[r²SCAN-L] LaPd4Al [Cmmm]: formation energy per atom = -0.85 eV/atom
[HSE06+BSE] C6H4ClN3 [P-1, triclinic], pressure: 1 GPa: binding energy of the lowest zero-momentum exciton = 1.208 eV, lowest dipole-allowed exciton energy = 2.692 eV
[MACE-MPA-0 (machine-learned potential)] MnIr2Al4 [R-3m, rhombohedral]: polycrystalline shear modulus in the Voigt-Reuss-Hill approximation = 74.46 GPa, VRH-averaged elastic modulus E = 193.0 GPa, C11 = 280.3 GPa, C12 = 118.8 GPa, C13 = 82.57 GPa, C33 = 292.1 GPa
[EAM (force field)] ZrTaPt8 [Cmmm, orthorhombic]: lowest zone-center optical phonon frequency (negative if imaginary) = 47.50 cm-1
[r²SCAN] MgLa2FeO6 [C2/m, monoclinic], pressure: 4 GPa (remark: doubtful: the cells may be in different spin or electronic states, so their differences needn't come from the stated change): volume per atom = 11.3 A^3/atom
[DD-r²SCANH] CsAlSe2 [C2/c], on the lattice of CsGaSe2: calculated band gap E_g = 4.76 eV
[WC] NbPt3 [Pmmn, orthorhombic], under biaxial strain of +1% in the (100) plane: density of states N(E) averaged over approximately E_F ± 0.2 eV = 0.603 states/eV per atom
[r²SCAN] PbCu3InS4 [Ama2, orthorhombic]: m_e* = 0.46 m_e
[LDA] Sc2Mn4SiGeC2 [Amm2]: density of states N(E) averaged over approximately E_F ± 0.2 eV = 0.554 states/eV per atom, DOS spin polarization near E_F = 1.10 %, largest single-site spin moment (m_max) = 1.642 μB
[MACE-MPA-0 (machine-learned potential)] SnWO5 [C2, monoclinic]: lowest zone-center optical phonon frequency (negative if imaginary) = 88.63 cm-1
[HSE06+D3(BJ)] Nb2Pt2Se5Te3 [P3m1], on the lattice of Ti2Pt2Se5Te3 (remark: doubtful: the average over energy may be far from the value at the Fermi level itself, and can even change the other way): density of states N(E) averaged over approximately E_F ± 0.4 eV = 0.367 states/eV per atom
[HSE] Zn3P2O8 [P-1, triclinic], uniaxially strained by -1.5% along [010]: m_e* = 0.44 m_e
[BEEF-vdW] SbRuO3 [Pm-3m] (remark: doubtful): reflectance (589 nm) = 51.73 %, real part of the complex refractive index at 589 nm = 1.528, extinction coefficient at 589 nm = 2.504
[r²SCAN] CaCu2O3 [Pmmn, orthorhombic], under biaxial strain of -1% in the (001) plane: volume per atom = 12.1 A^3/atom
[LDA (VWN)] NbNi7 [Fm-3m, cubic]: magnetization M = 0.00 Bohr magnetons per atom
[r²SCAN] In4B3P7 [Imm2, orthorhombic], pressure: 6 GPa: calculated band gap E_g = 0.56 eV